Computed values

r2SCAN+rVV10 gives the reaction Hf* + 4 F* + 2 HCl(g) → Hf vacancy + HfF2Cl2(g) + 2 HF(g) at a top Hf atom (originally bonded to 6 F; already out on the surface, 6.3 Å from its lattice site) on m-HfO<sub>2</sub>(-111) fluorinated to 18.3 F per nm² (with surface reconstruction, 1.31 nm² surface cell) (remark: this method missed its lab check on which materials etch; the surface has many rebuilt forms, and lower ones may exist; the surface is metastable, as it has a lower form) an overall reaction energy per atom removed of 2.96 eV.